Calculations on a substitutional Rh impurity at the Hf site in monoclinic HfO2 (in its lowest form at each charge) with DFT-r2SCAN (remark: not checked against measurements) yield a min eig(Pij), elastic dipole tensor, q = -1, EF − E_VBM = 0 (positive for expansion) of -7.3 eV, an elastic dipole tensor, middle principal component, q = -1, EF at VBM, positive if the defect expands the lattice of 0.7 eV and a P1 in the -1 charge state for EF = Ev (elastic dipole principal values ordered P1 ≥ P2 ≥ P3, positive for dilatation of the crystal) of 5.9 eV. Calculations on interstitial Zr in zinc-blende Si0.5Ge0.5 (an ordered alloy, in the lowest form on its migration path) with DFT-PBEsol (remark: not checked against measurements) yield a minimum principal component of the elastic dipole tensor for q = 0 (positive = expansive) of 6.9 eV, a second-largest principal component of the elastic dipole tensor for charge state 0 (positive if the defect expands the lattice) of 7.8 eV and a largest eigenvalue of the defect force-dipole tensor at charge 0 (positive when the defect expands the lattice) of 7.8 eV.